Cl3 Fe1 Rb1 (P63/mmc, No. 194) by MACE-MPA-0 (machine-learned potential) => volume 26.4 Å³/atom
Cu1 Y1 (Pm-3m, No. 221), with the lattice vectors of YZn by GGA-PBEsol => mean distance to the nearest neighbour 3.047 Å, mean distance from the Cu site to its 8 nearest neighbours 3.047 Å
C1 Ge2 Sn3 (Cm, No. 8) by PET-MAD-S 1.6 (machine-learned potential) => shear modulus (Hill average) 32.78 GPa, Young's modulus (Hill average) 84.13 GPa, Poisson's ratio (Hill average) 0.283, Vickers hardness (empirical estimate) 4.949 GPa, longitudinal speed of sound in a polycrystal 4.280 km/s, transverse speed of sound in a polycrystal 2.353 km/s
Mg4 O5 Zn1 (R-3m, No. 166), (10-10) in-plane biaxial strain of +1.5% by SevenNet-l3i5+D3(BJ) (machine-learned potential) => energy relative to the unstrained cell 4.117 meV/atom, mean in-plane stress, positive in tension 4.546 GPa
SiGe (P63/mmc), +2.4% uniaxial strain along [11-20] by GFN1-xTB (tight binding) => volume 23.4 Å³/atom
Al3 Ga3 P5 Sb1 (P3m1, No. 156) by HSE => calculated band gap 0.45 eV
Al4 As1 P2 Sb1 (Cm, No. 8) by MACE-MPA-0 (machine-learned potential) => shear modulus (Hill average) 34.06 GPa, Young's modulus (Hill average) 89.45 GPa, Poisson's ratio (Hill average) 0.313, Vickers hardness (empirical estimate) 5.143 GPa, longitudinal speed of sound in a polycrystal 6.179 km/s, transverse speed of sound in a polycrystal 3.223 km/s
O4 V1 W1 (Cmmm, No. 65), -1% strain applied along the [010] axis by GGA-PBE => longest distance from O to its first shell of neighbours 2.020 Å, mean transverse strain 0.208 %
Mn1 V1 Zr1 (Imma, No. 74), with the lattice vectors of ZrNbMn by r2SCAN+rVV10 (remark: doubtful) => calculated band gap 0.00 eV
hexagonal yttrium orthoaluminate (P63/mmc, No. 194), (11-20) in-plane biaxial strain of +3% by vdW-DF-C09 => calculated band gap 3.37 eV
N5 Ti3 Zr2 (R-3m, No. 166), (0001) in-plane biaxial strain of +1% by r²SCAN => density of states within about 0.2 eV of the Fermi level 0.397 states/eV per atom
CdF2 (P42/mnm), at 2.5 GPa by GGA-PBEsol => lattice constant a 5.050 Å, lattice constant c 3.506 Å, density 5.586 g/cm³, mean distance to the nearest neighbour 2.193 Å, mean distance from the Cd site to its 6 nearest neighbours 2.218 Å; vs expt.: CdF2 (Fm-3m) at ambient pressure: density = 6.382 g/cm³ (293 K)
GaAlBN3 (P3m1), at 4.5 GPa by PET-MAD-S 1.6 (machine-learned potential) => volume 9.1 Å³/atom
Al4 S1 Se2 Te1, 2D form, uniaxial ΔL/L_0 = +4% along the in-plane direction orthogonal to a shortest lattice vector by PBEsol+D3 => mean electron effective mass 0.52 m_e
ScTaO4 (scandium tantalate) (P-4m2, No. 115) by MACE-MPA-0 (machine-learned potential) => volume 10.8 Å³/atom
Ge5 N8 Sn1 (F-43m, No. 216) by WC => hole mass (harmonic mean over directions) 0.955 m_e